Relaxed structures from a DFT study of As on P's site at the P core of the 90° Shockley partial in InP (F-43m)

They can include metastable forms and reference structures, such as a clean host or a free molecule. Learned potentials proposed many of the starting structures, and made any amorphous part.

The defect in the dipole's cell (AsIn288P287), relaxed in r2SCAN:
576
Lattice="20.4103 -20.5032 0.021 22.9027 20.5032 -0.0398 0 0 16.707" pbc="T T T"
P 11.417 -10.665 0.022
P 21.137 -7.262 0.002
P 28.302 -7.269 0.001
In 8.951 -6.364 0.016
In 23.546 -6.4 0
In 30.703 -6.441 0.025
P 30.784 -3.876 0.014
P 37.692 -3.931 0
P 8.851 -3.81 0.015
P 23.695 -3.838 -0.005
In 3.963 -2.977 0.006
In 18.929 -2.986 -0.003
P 19.363 -0.452 -0.009
In 1.106 0.427 0.003
In 8.183 0.406 0.034
P 36.886 2.936 -0.001
P 22.064 2.99 -0.008
In 17.375 3.899 -0.006
In 24.476 3.868 -0.007
P 17.441 6.443 0.004
P 24.598 6.423 -0.004
P 31.885 6.363 0.04
In 19.831 7.282 -0.005
In 27.015 7.279 0.007
In 34.309 7.255 -0.007
P 12.647 9.787 -0.014
P 19.841 9.833 0.003
P 27.051 9.837 -0.003
In 15.04 10.623 0.031
In 22.236 10.695 -0.009
In 29.473 10.689 0.008
P 22.182 13.252 -0.015
P 29.44 13.251 -0.014
In 17.39 14.024 -0.004
In 24.586 14.107 -0.021
In 19.637 17.493 -0.031
P 3.53 -0.44 0.066
In 31.867 3.785 0.116
P 15.005 13.172 0.088
In 14.544 0.592 0.195
In 33.184 -3.091 0.289
P 33.932 -0.619 0.903
In 12.054 0.594 1.462
P 36.004 -0.63 1.743
P 12.753 -3.718 1.928
In 12.673 -6.296 2.03
P 30.052 -0.5 2.004
In 25.387 0.447 1.991
In 40.846 0.449 2.04
P 11.423 3.037 2.012
In 6.754 3.895 2.031
In 13.785 3.939 2.046
In 9.064 7.278 2.029
In 23.223 17.512 2.049
P 22.839 20.058 2.046
P 17.626 -17.506 2.091
In 20.037 -16.647 2.095
P 19.913 -14.094 2.093
P 27.081 -14.062 2.066
In 15.031 -13.264 2.098
In 22.32 -13.241 2.091
P 15.036 -10.685 2.093
P 22.285 -10.684 2.088
P 29.448 -10.683 2.077
In 31.858 -9.906 2.088
In 10.215 -9.76 2.116
In 17.464 -9.823 2.095
In 24.685 -9.822 2.088
P 31.845 -7.367 2.094
P 17.517 -7.257 2.099
P 24.72 -7.267 2.086
P 10.231 -7.174 2.103
In 19.944 -6.404 2.092
In 27.12 -6.424 2.085
P 27.227 -3.865 2.075
P 5.221 -3.814 2.106
P 20.099 -3.844 2.096
In 36.514 -3.143 2.103
In 22.523 -2.967 2.079
In 29.623 -3.042 2.094
In 7.645 -2.913 2.141
In 15.28 -2.928 2.058
P 15.906 -0.441 2.116
P 22.948 -0.427 2.057
In 4.782 0.431 2.131
In 18.278 0.425 2.107
P 4.39 2.977 2.07
P 18.503 2.982 2.083
P 25.707 2.995 2.063
In 35.545 3.722 2.081
In 28.161 3.827 2.081
In 20.893 3.855 2.085
P 35.508 6.319 2.069
P 21.003 6.412 2.086
P 28.242 6.395 2.083
P 13.84 6.473 2.08
In 30.675 7.243 2.133
In 16.244 7.261 2.092
In 23.402 7.283 2.085
P 16.244 9.807 2.115
P 23.435 9.842 2.083
P 30.706 9.824 2.096
In 18.634 10.661 2.093
In 25.844 10.705 2.084
P 18.584 13.214 2.094
P 25.81 13.265 2.073
In 20.969 14.086 2.076
In 28.227 14.13 2.077
P 20.836 16.642 2.058
In 34.225 -6.544 2.223
P 7.235 -0.376 2.252
P 33.035 2.884 2.252
P 34.166 -4.004 2.411
In 32.353 0.415 2.652
P 12.318 -0.419 3.853
In 28.831 0.426 4.037
In 37.083 0.427 3.993
In 11.644 -2.883 4.088
P 26.447 -0.44 4.129
P 39.562 -0.438 4.057
P 14.92 2.971 4.119
P 36.849 2.97 4.15
P 7.874 3.104 4.141
In 39.289 3.84 4.131
In 10.265 3.936 4.111
P 10.256 6.478 4.119
P 24.435 16.652 4.142
In 19.637 17.526 4.134
P 21.229 -17.519 4.181
In 23.629 -16.66 4.183
P 16.276 -14.104 4.18
P 23.506 -14.107 4.179
In 25.901 -13.252 4.172
In 18.698 -13.246 4.179
P 11.421 -10.678 4.195
P 18.677 -10.687 4.177
P 25.853 -10.7 4.174
In 28.25 -9.875 4.169
In 13.835 -9.765 4.172
In 21.091 -9.831 4.176
P 21.14 -7.272 4.174
P 28.248 -7.333 4.174
P 13.861 -7.182 4.151
In 30.66 -6.597 4.187
In 16.312 -6.364 4.183
In 23.544 -6.403 4.171
In 9.03 -6.234 4.194
P 30.642 -4.073 4.166
P 37.703 -3.905 4.205
P 16.432 -3.801 4.189
P 23.687 -3.847 4.166
P 9.065 -3.629 4.199
In 3.937 -2.988 4.184
In 18.899 -2.965 4.178
In 26.091 -2.986 4.161
P 3.536 -0.446 4.174
P 19.363 -0.434 4.234
In 1.133 0.434 4.151
In 14.714 0.399 4.193
In 21.792 0.437 4.176
P 29.359 2.946 4.184
P 22.085 2.989 4.165
In 17.307 3.83 4.162
In 24.501 3.859 4.154
P 17.406 6.389 4.18
P 24.615 6.421 4.165
P 31.88 6.353 4.244
In 34.31 7.239 4.164
In 12.653 7.284 4.168
In 19.8 7.25 4.173
In 27.033 7.285 4.166
P 12.641 9.823 4.174
P 19.826 9.806 4.177
P 27.079 9.854 4.165
In 15.049 10.611 4.211
In 22.22 10.679 4.171
In 29.501 10.736 4.175
P 22.173 13.236 4.164
P 29.509 13.317 4.159
In 17.393 14.042 4.189
In 24.574 14.098 4.158
In 31.851 3.774 4.334
P 15.026 13.151 4.265
In 8.358 0.586 4.381
In 32.927 -3.127 4.489
P 32.253 -0.637 5.128
In 10.844 0.587 5.652
P 30.174 -0.635 5.949
P 36.12 -0.503 6.138
In 40.817 0.433 6.147
In 29.583 -3.129 6.238
In 25.359 0.461 6.245
P 11.429 3.036 6.175
In 20.884 3.841 6.246
In 13.819 3.854 6.223
In 28.127 3.857 6.237
P 13.834 6.411 6.239
In 9.066 7.273 6.22
P 25.801 13.247 6.243
In 20.97 14.094 6.249
In 28.216 14.108 6.241
P 20.832 16.653 6.226
In 23.22 17.524 6.228
P 22.847 20.074 6.194
P 17.601 -17.517 6.261
In 20.02 -16.661 6.266
P 19.902 -14.103 6.27
P 27.081 -14.067 6.274
In 22.311 -13.251 6.268
In 15.073 -13.221 6.268
P 15.053 -10.655 6.256
P 22.277 -10.693 6.267
P 29.449 -10.683 6.26
In 31.853 -9.884 6.287
In 10.217 -9.764 6.281
In 17.48 -9.813 6.264
In 24.676 -9.831 6.259
P 17.53 -7.254 6.256
P 24.706 -7.277 6.263
P 31.845 -7.344 6.297
P 10.231 -7.178 6.278
In 27.108 -6.453 6.265
In 19.954 -6.404 6.261
In 12.671 -6.298 6.263
P 27.19 -3.898 6.261
P 5.2 -3.843 6.263
P 20.106 -3.848 6.255
P 12.741 -3.715 6.269
In 36.505 -3.051 6.276
In 22.528 -2.976 6.257
In 7.612 -2.92 6.264
In 15.248 -2.912 6.3
P 6.99 -0.433 6.315
P 22.955 -0.438 6.262
In 4.622 0.424 6.297
In 18.119 0.431 6.307
P 4.381 2.982 6.258
P 18.48 2.977 6.254
P 25.688 3.006 6.253
In 35.638 3.845 6.279
In 6.755 3.885 6.257
P 20.998 6.402 6.258
P 28.232 6.417 6.262
P 35.557 6.406 6.254
In 16.228 7.243 6.27
In 23.4 7.269 6.25
In 30.663 7.269 6.307
P 16.24 9.793 6.297
P 23.432 9.829 6.255
P 30.701 9.842 6.27
In 18.632 10.647 6.266
In 25.842 10.688 6.251
P 18.592 13.199 6.267
In 34.235 -6.533 6.368
P 15.659 -0.376 6.416
P 33.219 2.94 6.433
P 34.19 -3.988 6.486
In 33.842 0.463 6.825
P 10.572 -0.436 8.028
In 29.127 0.433 8.192
In 37.359 0.403 8.17
In 25.894 -13.204 8.346
P 25.871 -10.654 8.349
In 28.276 -9.825 8.345
P 13.894 -7.229 8.328
In 16.335 -6.395 8.35
P 16.484 -3.842 8.345
P 23.695 -3.838 8.349
In 18.929 -2.986 8.349
In 26.101 -2.962 8.343
In 11.27 -2.903 8.26
P 19.363 -0.452 8.344
P 39.744 -0.454 8.28
P 26.642 -0.434 8.259
In 21.765 0.441 8.327
P 36.884 2.937 8.342
P 7.931 2.981 8.323
P 22.064 2.99 8.34
P 29.394 2.975 8.296
P 15 3.105 8.335
In 10.291 3.891 8.275
In 17.375 3.899 8.348
In 24.477 3.868 8.334
In 39.296 3.855 8.323
P 10.253 6.439 8.301
P 24.598 6.423 8.345
In 12.655 7.244 8.326
In 19.831 7.282 8.349
In 27.016 7.278 8.348
In 34.309 7.255 8.347
P 12.647 9.787 8.339
P 27.051 9.837 8.345
In 22.236 10.695 8.344
P 22.182 13.252 8.339
P 29.44 13.25 8.339
In 24.586 14.107 8.333
P 24.453 16.663 8.315
In 19.637 17.493 8.323
P 21.217 -17.521 8.357
In 23.614 -16.659 8.361
P 16.281 -14.09 8.361
P 23.509 -14.099 8.357
In 18.702 -13.237 8.36
P 11.417 -10.666 8.376
P 18.675 -10.676 8.357
In 13.844 -9.798 8.352
In 21.09 -9.823 8.355
P 21.137 -7.263 8.355
P 28.302 -7.27 8.353
In 8.951 -6.364 8.369
In 23.546 -6.4 8.353
In 30.703 -6.442 8.374
P 30.785 -3.877 8.357
P 37.691 -3.931 8.353
P 8.851 -3.81 8.368
In 3.963 -2.977 8.36
P 3.53 -0.44 8.419
In 1.106 0.427 8.356
In 8.183 0.406 8.388
P 17.441 6.443 8.358
P 31.884 6.363 8.392
P 19.841 9.833 8.357
In 15.04 10.623 8.385
In 29.473 10.689 8.361
P 15.005 13.172 8.442
In 17.39 14.024 8.35
In 14.544 0.592 8.549
In 31.869 3.785 8.467
In 33.183 -3.088 8.642
P 33.928 -0.616 9.258
In 12.054 0.594 9.815
P 36.002 -0.628 10.097
P 12.754 -3.717 10.281
P 30.058 -0.517 10.35
In 25.384 0.446 10.339
P 17.624 -17.506 10.442
In 20.036 -16.648 10.448
P 19.912 -14.094 10.446
P 27.081 -14.062 10.419
In 22.319 -13.242 10.444
P 15.037 -10.684 10.447
P 22.285 -10.685 10.441
P 29.447 -10.683 10.43
In 31.858 -9.905 10.441
In 17.465 -9.823 10.448
In 24.684 -9.824 10.441
P 31.844 -7.366 10.446
P 24.72 -7.268 10.439
In 19.944 -6.404 10.445
In 27.119 -6.427 10.437
In 12.673 -6.294 10.383
P 27.226 -3.868 10.429
P 20.098 -3.844 10.449
In 29.626 -3.056 10.441
In 22.522 -2.968 10.432
In 15.28 -2.927 10.411
P 22.944 -0.427 10.409
In 40.846 0.449 10.393
P 4.39 2.977 10.424
P 11.424 3.037 10.366
P 18.506 2.982 10.436
P 25.695 2.994 10.408
In 35.556 3.723 10.428
In 28.139 3.842 10.382
In 6.754 3.895 10.384
In 13.785 3.939 10.4
In 20.897 3.854 10.436
P 35.511 6.321 10.422
P 21.005 6.411 10.439
P 28.239 6.407 10.427
P 13.84 6.473 10.435
In 9.064 7.278 10.382
In 16.244 7.261 10.446
In 23.404 7.282 10.437
P 23.436 9.841 10.436
P 30.707 9.825 10.449
In 18.634 10.661 10.447
In 25.846 10.702 10.436
P 18.584 13.214 10.448
P 25.811 13.262 10.425
In 20.969 14.086 10.43
In 28.228 14.13 10.43
P 20.836 16.642 10.412
In 23.223 17.512 10.403
P 22.838 20.058 10.4
In 15.033 -13.263 10.451
In 10.216 -9.758 10.469
P 17.517 -7.256 10.452
P 10.232 -7.173 10.456
P 5.221 -3.814 10.46
In 36.512 -3.142 10.456
In 7.645 -2.913 10.494
P 15.906 -0.441 10.47
In 4.781 0.431 10.484
In 18.279 0.425 10.46
In 30.678 7.244 10.483
P 16.244 9.807 10.469
In 34.224 -6.543 10.576
P 7.235 -0.376 10.606
P 33.052 2.884 10.596
P 34.165 -4.004 10.763
In 32.349 0.42 11.011
P 12.319 -0.418 12.207
In 37.084 0.428 12.346
In 11.645 -2.883 12.441
P 39.562 -0.438 12.41
In 28.818 0.363 12.387
P 21.227 -17.519 12.534
In 23.628 -16.661 12.537
P 16.277 -14.103 12.533
P 23.505 -14.107 12.532
In 25.901 -13.253 12.525
In 18.698 -13.247 12.532
P 11.426 -10.669 12.548
P 18.676 -10.687 12.531
P 25.853 -10.701 12.527
In 28.25 -9.876 12.522
In 13.839 -9.76 12.526
In 21.09 -9.833 12.53
P 21.138 -7.275 12.528
P 28.248 -7.333 12.528
P 13.863 -7.178 12.505
In 30.661 -6.6 12.54
In 16.313 -6.362 12.536
In 23.542 -6.408 12.525
In 9.031 -6.234 12.547
P 30.643 -4.076 12.519
P 23.68 -3.853 12.52
P 16.433 -3.8 12.543
In 3.937 -2.989 12.538
In 18.899 -2.964 12.531
In 26.083 -2.998 12.514
P 26.425 -0.454 12.481
P 3.536 -0.447 12.528
In 1.132 0.434 12.504
In 14.715 0.399 12.546
In 21.792 0.437 12.53
As 29.372 2.944 12.539
P 14.922 2.972 12.473
P 22.086 2.988 12.518
P 36.853 2.972 12.503
P 7.874 3.104 12.495
In 17.309 3.83 12.516
In 39.291 3.84 12.484
In 10.265 3.937 12.464
In 24.503 3.86 12.507
P 17.408 6.389 12.533
P 24.616 6.422 12.518
P 10.255 6.479 12.472
In 19.802 7.249 12.526
In 12.652 7.285 12.522
In 27.034 7.283 12.519
In 34.32 7.251 12.517
P 12.64 9.824 12.528
P 19.827 9.805 12.53
P 27.08 9.853 12.518
In 22.222 10.678 12.524
In 29.502 10.736 12.529
P 22.173 13.235 12.517
P 29.509 13.317 12.512
In 17.392 14.042 12.542
In 24.575 14.095 12.511
P 24.436 16.65 12.496
In 19.636 17.526 12.487
P 37.702 -3.905 12.558
P 9.065 -3.628 12.552
P 19.363 -0.433 12.588
P 31.892 6.37 12.597
In 15.049 10.611 12.565
P 15.025 13.151 12.618
In 8.358 0.586 12.734
In 31.92 3.797 12.692
In 32.927 -3.127 12.842
P 32.251 -0.637 13.485
In 10.844 0.587 14.005
P 30.176 -0.649 14.311
P 36.123 -0.503 14.491
In 40.818 0.433 14.501
P 11.43 3.036 14.528
P 22.847 20.073 14.547
P 17.601 -17.517 14.616
In 20.02 -16.661 14.621
P 19.902 -14.104 14.624
P 27.081 -14.067 14.628
In 22.311 -13.252 14.622
In 15.076 -13.218 14.623
P 15.054 -10.652 14.61
P 22.276 -10.693 14.621
P 29.448 -10.683 14.614
In 31.853 -9.883 14.642
In 10.218 -9.762 14.636
In 17.481 -9.812 14.618
In 24.675 -9.832 14.613
P 17.53 -7.253 14.61
P 24.706 -7.278 14.616
P 10.232 -7.176 14.633
In 27.108 -6.455 14.619
In 19.954 -6.403 14.615
In 12.672 -6.297 14.617
P 27.19 -3.901 14.615
P 5.2 -3.844 14.617
P 20.105 -3.848 14.609
P 12.742 -3.714 14.623
In 29.587 -3.141 14.598
In 36.506 -3.051 14.63
In 22.527 -2.976 14.611
In 7.612 -2.92 14.618
P 22.953 -0.438 14.616
In 25.358 0.46 14.603
P 4.38 2.982 14.611
P 18.483 2.977 14.608
P 25.675 3.006 14.615
In 20.887 3.84 14.602
In 35.654 3.849 14.64
In 6.755 3.885 14.61
In 13.82 3.855 14.576
In 28.103 3.877 14.643
P 13.834 6.411 14.592
P 21 6.401 14.612
P 28.229 6.432 14.624
P 35.561 6.409 14.608
In 16.228 7.243 14.623
In 9.065 7.273 14.574
In 23.402 7.268 14.606
P 23.433 9.828 14.609
P 30.702 9.844 14.625
In 18.633 10.646 14.619
In 25.844 10.685 14.606
P 18.592 13.199 14.62
P 25.802 13.245 14.597
In 20.97 14.094 14.602
In 28.216 14.107 14.594
P 20.832 16.653 14.579
In 23.22 17.524 14.581
P 31.844 -7.342 14.653
In 34.235 -6.533 14.721
In 15.248 -2.911 14.654
P 6.99 -0.433 14.668
In 4.622 0.424 14.651
In 18.12 0.431 14.661
In 30.666 7.27 14.663
P 16.241 9.793 14.65
P 34.189 -3.988 14.839
P 15.66 -0.376 14.77
P 33.24 2.944 14.8
In 33.846 0.462 15.177
P 10.572 -0.436 16.381
In 29.126 0.437 16.544
In 37.36 0.403 16.524
In 11.27 -2.903 16.613
P 39.745 -0.454 16.634
P 26.643 -0.434 16.615
In 10.291 3.891 16.628
P 21.217 -17.521 16.711
In 23.615 -16.659 16.715
P 16.281 -14.09 16.716
P 23.51 -14.099 16.71
In 18.702 -13.236 16.715
In 25.894 -13.204 16.7
P 18.675 -10.676 16.711
P 25.871 -10.654 16.703
In 13.844 -9.797 16.706
In 21.091 -9.823 16.709
In 28.276 -9.824 16.699
P 13.894 -7.228 16.682
In 16.335 -6.394 16.704
P 16.485 -3.842 16.699
In 26.102 -2.963 16.696
In 21.765 0.441 16.683
P 7.931 2.981 16.676
P 29.392 2.978 16.68
P 15 3.105 16.688
In 39.298 3.855 16.681
P 10.253 6.439 16.654
In 12.655 7.244 16.679
P 24.453 16.663 16.668
